Computed values

MgCu2 (111) (Fd-3m)/Ge2ON2 (110) (Cmc21) / r2SCAN+rVV10 / minimum distance across the interface d_min: 2.00 angstrom / dipole-induced potential shift at the interface: -0.79 eV
AlInAs2 (100) (P-4m2) [zincblende (110)]/CuInSe2 (110) (I-42d) stack / r2SCAN+rVV10 with HSE06 band edges (remark: not checked against measurements) / valence band offset E_v(AlInAs2) − E_v(CuInSe2): 0.18 eV / conduction band offset E_c(AlInAs2) − E_c(CuInSe2): 0.83 eV